Simulation summary

compound  space group  method  result
L21 Fe2GeV  -  DFT-r2SCAN  density 8.22 g/cm³; energy above competing phases 62 meV/atom; cohesive energy 4.61 eV/atom; states at Fermi level 0.34 per eV per atom
PtGe3  Cmce  DFT-r2SCAN  density 9.81 g/cm³; energy above competing phases 185 meV/atom; cohesive energy 4.40 eV/atom; states at Fermi level 0.34 per eV per atom
Pd2MnIn  Pmma  DFT-r2SCAN  density 9.72 g/cm³; cohesive energy 3.95 eV/atom; states at Fermi level 0.298 per eV per atom
P3Ru2Ti  #31  r2SCAN+rVV10  density 6.66 g/cm³; energy above competing phases 139 meV/atom; cohesive energy 5.60 eV/atom; states at Fermi level 0.52 per eV per atom